DFT results

* BaSb2F12 in P-1, Ge on Sb's site, in the growth that favours it most: r2SCAN+rVV10 with HSE06 band edges (remark: further charges may be stable) E$_{form}$ (E$_F$ at midgap) 0.41 eV
* Bi6 O18 Te1 Ti3 in No. 1, Te-on-Ti antisite defect (Te$_{Ti}$), 1a site (0.36, 0.04, 0.78), most favorable growth conditions for the defect: r2SCAN with HSE06 band edges E$_{form}$ (E$_F$ at midgap) -0.11 eV
* Ge1 Hf1 O4 in No. 88, Ge-on-Hf antisite defect (Ge$_{Hf}$), Δμ at the growth limit of lowest defect ΔH$_f$: r2SCAN with HSE06 band edges (remark: further charges may be stable) E$_{form}$ (E$_F$ at midgap) 2.52 eV
* kyanite (Al2SiO5) in P-1, V on Al's site, site 2i at 0.45 0.7 0.7, in the growth that favours it most: r2SCAN with HSE06 band edges E$_{form}$ (E$_F$ at midgap) 0.27 eV
* β-Ca$_3$Al$_2$N$_4$, O substitutional on N (O$_{N}$), 8f position, fractional coordinates 0.16, 0.07, 0.58, synthesis conditions most favouring the defect: r2SCAN with HSE06 band edges E$_{form}$ (E$_F$ at midgap) 0.67 eV
* Ge1 O6 Se2 in No. 205, Al substitutional on Ge (Al$_{Ge}$), Δμ at the growth limit of lowest defect ΔH$_f$: r2SCAN with HSE06 band edges E$_{form}$ (E$_F$ at midgap) 0.17 eV
* Ag1 O5 P1 Sn1 in No. 15, Al substitutional on Sn (Al$_{Sn}$), μ$_i$ fixed by the host's decomposition phases: r2SCAN with HSE06 band edges (remark: further charges may be stable) E$_{form}$ (E$_F$ at midgap) 0.71 eV
* O3 Sr1 Ti1 in No. 74, Ti-on-Sr antisite defect (Ti$_{Sr}$), Δμ at the growth limit of lowest defect ΔH$_f$: r2SCAN with HSE06 band edges (remark: further charges may be stable; By its imaginary polar vibration the perfect crystal would distort at 0 K, and these numbers are for the undistorted form) E$_{form}$ (E$_F$ at midgap) -1.21 eV
* SrSc2O4 in Pnma, interstitial Sc, in the growth that favours it most: r2SCAN with HSE06 band edges E$_{form}$ (E$_F$ at midgap) 1.15 eV
* La2 O7 Si2 in No. 1, As substitutional on Si (As$_{Si}$), 1a site (0.46, 0.87, 0.05), most favorable growth conditions for the defect: r2SCAN with HSE06 band edges E$_{form}$ (E$_F$ at midgap) 0.61 eV
* bixbyite In$_2$O$_3$ in No. 206, interstitial Cr atom (Cr$_{i}$), Δμ at the growth limit of lowest defect ΔH$_f$: r2SCAN with HSE06 band edges (remark: further charges may be stable) E$_{form}$ (E$_F$ at midgap) -0.94 eV
* Ba2 C6 Mg1 N6 O6 in No. 148, Ba-on-Mg antisite defect (Ba$_{Mg}$), μ$_i$ fixed by the host's decomposition phases: r2SCAN with HSE06 band edges E$_{form}$ (E$_F$ at midgap) 0.78 eV
* brannerite-type ZnV2O6 in C2/m, interstitial H, in the growth that favours it most: r2SCAN with HSE06 band edges E$_{form}$ (E$_F$ at midgap) -0.14 eV
* F6 Li1 Ta1 in No. 148, Hf substitutional on Ta (Hf$_{Ta}$), Δμ at the growth limit of lowest defect ΔH$_f$: r2SCAN with HSE06 band edges (remark: further charges may be stable) E$_{form}$ (E$_F$ at midgap) 0.47 eV
* Hf1 O8 Zr3 in No. 1, Zr-on-Hf antisite defect (Zr$_{Hf}$), Δμ at the growth limit of lowest defect ΔH$_f$: r2SCAN with HSE06 band edges (remark: further charges may be stable) E$_{form}$ (E$_F$ at midgap) -0.01 eV
* LiTbSe2 in R-3m, Mn on Li's site, in the growth that favours it most: r2SCAN with HSE06 band edges (remark: further charges may be stable) E$_{form}$ (E$_F$ at midgap) -0.40 eV
* Al2 Ba1 Ge2 O8 in No. 15, Ge-on-Al antisite defect (Ge$_{Al}$), 8f position, fractional coordinates 0.08, 0.13, 0.53, synthesis conditions most favouring the defect: r2SCAN with HSE06 band edges E$_{form}$ (E$_F$ at midgap) -0.48 eV
* HfO2 in Pca21, interstitial F, in the growth that favours it most: r2SCAN with HSE06 band edges E$_{form}$ (E$_F$ at midgap) 1.12 eV
* Ga4 O8 Ti1 in No. 12, Ti self-interstitial (Ti$_{i}$), Δμ at the growth limit of lowest defect ΔH$_f$: r2SCAN with HSE06 band edges (remark: further charges may be stable) E$_{form}$ (E$_F$ at midgap) -1.65 eV
* La1 Mg2 N4 Nb1 in No. 31, Nb-on-Mg antisite defect (Nb$_{Mg}$), Δμ at the growth limit of lowest defect ΔH$_f$: r2SCAN with HSE06 band edges E$_{form}$ (E$_F$ at midgap) 0.57 eV
* tetragonal KHF$_2$, H self-interstitial (H$_{i}$), Δμ at the growth limit of lowest defect ΔH$_f$: r2SCAN with HSE06 band edges E$_{form}$ (E$_F$ at midgap) 1.01 eV
* double perovskite Ba$_2$TmNbO$_6$, Ti substitutional on Nb (Ti$_{Nb}$), Δμ at the growth limit of lowest defect ΔH$_f$: r2SCAN with HSE06 band edges E$_{form}$ (E$_F$ at midgap) -0.38 eV
* La4 N2 Se3 in No. 15, F substitutional on Se (F$_{Se}$), 4e site at (0, 0.4, 0.25), most favorable growth conditions for the defect: r2SCAN+rVV10 with HSE06 band edges (remark: further charges may be stable) E$_{form}$ (E$_F$ at midgap) -0.37 eV
* Hg1 Mg1 O2 in No. 166, Hg-on-Mg antisite defect (Hg$_{Mg}$), μ$_i$ fixed by the host's decomposition phases: r2SCAN with HSE06 band edges E$_{form}$ (E$_F$ at midgap) 0.81 eV